{"formula": "α-cristobalite SiO2(101) with 4.9 single silanols per nm²", "case": "V atom (in Cl2HOV; bonded to O and 2 Cl, and to O of the surface) of the adsorbed product of the step O-VCl3* + H2O → O-VCl2(OH)* + HCl (earlier: VCl4 binds at O-H and loses Cl as HCl), coverage 0.61 per nm²", "xc": "r²SCAN+rVV10", "remark": "the product may have lower forms", "vanadium–oxygen bond length [angstrom]": 1.72, "smallest bonded V–Cl distance [angstrom]": 2.16, "longest V-Cl bond distance [angstrom]": 2.22, "V–O(surf) bond length [angstrom]": 1.76, "perpendicular height above the outermost heavy atom of the adsorbate-free substrate [angstrom]": 1.2}